{"compound": "AlOs2V", "space_group": "Fm-3m", "method": "HSE", "calculated band-gap energy [eV]": 0.00}
{"compound": "AlRhV6", "space_group": "Pm-3", "method": "r²SCAN", "mean atomic volume [Å3/atom]": 13.4}
{"compound": "MgO4RbSnTl", "space_group": "R3c", "method": "HSE", "calculated lowest direct bandgap [eV]": 4.02, "ρ_calc [g/cm3]": 5.61, "energy relative to the most stable decomposition products [meV atom⁻¹]": 67}
{"compound": "Ni2Sn4Te", "space_group": "R-3m", "method": "r²SCAN", "modulus of elasticity in shear [GPa]": 18, "Young modulus [GPa]": 46}
{"compound": "ordered PbHf0.8Zr0.2O3(01-15) surface", "space_group": "R3m", "method": "r²SCAN", "surface energy σ [J m⁻²]": 1.21}
{"compound": "Rb3GdLu2O6", "space_group": "P63/mcm", "method": "r²SCAN", "mean atomic volume [Å3/atom]": 16.7}
{"compound": "BaIr2P2", "space_group": "I4/mmm", "method": "r2SCAN+rVV10", "modulus of elasticity in shear [GPa]": 60, "Young modulus [GPa]": 153}
{"compound": "K2O2Zn", "space_group": "Ibam", "method": "HSE", "calculated band-gap energy [eV]": 3.62}
{"compound": "Al4C4Hf", "space_group": "R-3m", "method": "r²SCAN", "modulus of elasticity in shear [GPa]": 140, "Young modulus [GPa]": 337}
{"compound": "O6PbSnTi", "space_group": "Pca2_1", "method": "HSE", "calculated band-gap energy [eV]": 2.59}
{"compound": "N3SrZr2", "space_group": "P-3m1", "method": "GGA-PBEsol", "ρ_calc [g/cm3]": 6.49, "energy relative to the most stable decomposition products [meV atom⁻¹]": -11, "density of states at the Fermi energy [per eV per atom]": 0.23}
{"compound": "cubic OSZr", "experiment": "density = 4.87 g/cm³ (cubic)", "method": "r²SCAN", "ρ_calc [g/cm3]": 4.94, "energy relative to the most stable decomposition products [meV atom⁻¹]": -30, "cohesive energy [eV/atom]": 6.63}
{"compound": "Cu3In5As2Se6", "space_group": "I-43m", "method": "r2SCAN+rVV10", "magnetic moment per atom [μB per atom]": 0.00}
{"compound": "Nb4S4Si", "space_group": "I4/mcm", "method": "r²SCAN", "mean atomic volume [Å3/atom]": 28.0}
{"compound": "CoGeRh2", "space_group": "Fm-3m", "method": "r²SCAN", "E_f [eV/atom]": -0.29}
{"compound": "Li5N3Zn2", "space_group": "R3m", "method": "r²SCAN", "minimum site-exchange energy of two unlike atoms [eV]": -0.12}
{"compound": "tetragonal PtS", "experiment": "optical gap = 0.8 eV (tetragonal, B17, polycrystal)", "method": "r2SCAN+rVV10", "calculated band-gap energy [eV]": 0.81}
{"compound": "Ba4SrAs4", "space_group": "Cmce", "method": "r²SCAN", "calculated lowest direct bandgap [eV]": 1.12}
{"compound": "Au5Zn", "space_group": "R32", "method": "r²SCAN", "magnetic moment per atom [μB per atom]": 0.00}
{"compound": "La6TeO12", "space_group": "R-3", "system": "Ca on La's site", "method": "r2SCAN, against HSE06's band edges", "donor ionisation energy (EC − ED) [eV]": 3.51, "acceptor ionisation energy (EA − EV) [eV]": 1.09, "min(ET − EV, EC − ET) for the deepest defect level [eV]": 1.09}
{"compound": "As8Mg15N24Sr", "space_group": "P1", "system": "spin-restricted", "method": "r2SCANh", "calculated band-gap energy [eV]": 3.90}
{"compound": "AlFeRuTa", "space_group": "P4/nmm", "method": "r²SCAN", "modulus of elasticity in shear [GPa]": 153, "Young modulus [GPa]": 380}
{"compound": "Li2Ca5(CO3)6·2H2O(100) surface", "space_group": "P2_1/c", "method": "HSE06, as a correction to r2SCAN+rVV10", "HSE06 depth of the valence band maximum below the vacuum level [eV]": 6.87, "EA (HSE06, most stable surface) [eV]": 0.32}
{"compound": "BiPd4Pt4(411) surface", "space_group": "I4/mmm", "method": "r2SCAN+rVV10", "work function Φ [eV]": 5.07}